Simulation summary

Calculations on the indium selenide In₂Se₇ in P2₁/c with r2SCAN+D4 yield a density of 4.82 g/cm³ and an energy above competing phases of 65 meV/atom.